Computed values

PBEsol predicts that Al5BN3P3 in Cm (at 3 GPa) has a N(E) within ~0.4 eV of E_F of 0.077 states/eV per atom.
WC gives PdNiSi2 in P2_1/m (-1.5% biaxial strain parallel to (001)) a N(E) within ~0.4 eV of E_F of 0.286 states/eV per atom.
PBEsol predicts that ordered NiGe0.375Si0.625 in Cm (ε = -2.4% along [010], all other strain components zero) has a N(E) within ~0.4 eV of E_F of 0.284 states/eV per atom, an energy relative to the unstrained structure of 5.443 meV atom⁻¹ and a uniaxial stress (tension positive) of -5.759 GPa.
RPBE predicts that HfZrNb2O8 in Cm (remark: doubtful) has a N(E) within ~0.4 eV of E_F of 0.532 states/eV per atom.